{"formula": "freestanding (-111)-oriented monoclinic HfO2 (P21/c) thin film with a thickness of 2 cation layers", "case": "in-plane lattice relaxed, with areas as cut, bare", "xc": "r2SCAN on r2SCAN+rVV10 geometries", "remark": "not checked against measurements", "surface energy σ (mean of both faces) [J m-2]": 1.17, "E_rel (reference: bulk monoclinic P21/c) [meV per cation]": 791.7, "magnitude of the vacuum potential step across the slab [eV]": 0.00}
{"formula": "freestanding (100)-oriented monoclinic Hf0.5Zr0.5O2 (P21/c) thin film with a thickness of 6 cation layers", "case": "Hf and Zr in alternate planes, with 1 × (O replaced by 2 Cl) on each face per 27 Å² cell", "xc": "one-shot HSE06 on r2SCAN+rVV10 orbitals and geometries", "remark": "not checked against measurements", "surface energy σ (mean of both faces, relative to the crystal and free HCl and H2O at 0 K) [J m-2]": 1.00, "E − E_ref (ref.: bulk monoclinic P21/c with isolated HCl and H2O at 0 K) [meV per cation]": 284.3, "reaction energy ΔEr of the pristine film with HCl, releasing H2O, per O replaced by 2 Cl (negative if favourable) [eV]": -1.237, "Δ(E_vac − E_VBM) relative to the bare film (bulk VBM, mean of the two faces) [eV]": 1.18}
{"formula": "a free-standing (100) film of 5 cation layers cut from cubic (fluorite, Fm-3m) CeO2", "case": "bare", "xc": "one-shot HSE06 on r2SCAN+rVV10 orbitals and geometries", "remark": "not checked against measurements", "surface energy σ (mean of both faces) [J m-2]": 1.49, "energy relative to the bulk cubic (fluorite, Fm-3m) phase [meV per cation]": 548.8}
{"formula": "freestanding (-111)-oriented monoclinic ZrO2 (P21/c) thin film with a thickness of 5 cation layers", "case": "with 4 HF taken up on each face per 44 Å² cell", "xc": "one-shot HSE06 on r2SCAN+rVV10 orbitals and geometries", "remark": "not checked against measurements", "surface energy σ (mean of both faces, relative to the crystal and free HF at 0 K) [J m-2]": -0.94, "ΔE vs. bulk m-phase (P21/c) and free HF at 0 K [meV per cation]": -259.9, "adsorption energy per HF relative to the bare film (negative if favorable) [eV]": -1.372}
{"formula": "free-standing rutile (P42/mnm) TiO2(100) slab with 6 cation layers", "case": "2×2 cell, with 5 H2O taken up on each face per 54 Å² cell", "xc": "one-shot HSE06 on r2SCAN+rVV10 orbitals and geometries", "remark": "the same calculation in r2SCAN+rVV10 missed its lab check", "surface energy σ (mean of both faces, relative to the crystal and free H2O at 0 K) [J m-2]": -0.34, "adsorption energy per H2O relative to the bare film (negative if favorable) [eV]": -0.739}
{"formula": "unsupported (100) nanosheet of 6 cation layers taken from the Pbcn polymorph of GeO2 (isostructural with α-PbO2)", "case": "indexed on a 4.3 × 5.3 × 4.8 Å cell, bare", "xc": "r2SCAN on r2SCAN+rVV10 geometries", "remark": "not checked against measurements", "surface energy σ (mean of both faces) [J m-2]": 1.81, "ΔE vs. bulk rutile (P42/mnm) [meV per cation]": 588.1, "bulk energy of the corresponding polymorph with respect to rutile (P42/mnm) [meV per cation]": 108.8, "magnitude of the vacuum potential step across the slab [eV]": 0.01}
{"formula": "free-standing rutile (P42/mnm) SnO2(100) slab with 6 cation layers", "case": "2×1 cell, with 2 NH3 taken up on each face per 30 Å² cell", "xc": "r2SCAN on r2SCAN+rVV10 geometries", "remark": "not checked against measurements", "surface energy σ (mean of both faces, relative to the crystal and free NH3 at 0 K) [J m-2]": 0.05, "energy above the bulk rutile polymorph (P42/mnm) plus free NH3 at 0 K [meV per cation]": 16.9, "adsorption energy per NH3 relative to the bare film (negative if favorable) [eV]": -1.327}
{"formula": "(102)-oriented tantalum trialuminide surface", "sg": "#139", "case": "axes: 3.8 × 3.8 × 8.6 Å", "xc": "rev-vdW-DF2", "remark": "not checked against measurements", "surface energy σ [J m-2]": 2.34}
{"formula": "(111)-oriented scandium monosilicide surface", "sg": "#63", "case": "outer planes as cut: Sc/Si/Si/Sc at depths of 0.0/0.1/1.9/2.0 Å, axes: 4.0 × 9.9 × 3.7 Å", "xc": "r2SCAN+rVV10//rev-vdW-DF2", "remark": "not checked against measurements", "surface energy σ [J m-2]": 2.12}
{"formula": "a free-standing (-201) film of 6 cation layers cut from β (C2/m) Ga2O3", "case": "indexed on a 12.2 × 3.0 × 5.8 Å cell, at -2% biaxial strain, bare", "xc": "LDA on r2SCAN+rVV10 geometries", "remark": "not checked against measurements", "surface energy σ (mean of both faces, relative to the equally strained crystal) [J m-2]": 1.21, "energy relative to the bulk β (C2/m) phase without strain [meV per cation]": 277.0, "energy of the equally strained crystal that it was cut from relative to the bulk β (C2/m) phase without strain [meV per cation]": 5.3, "magnitude of the vacuum potential step across the slab [eV]": 0.00}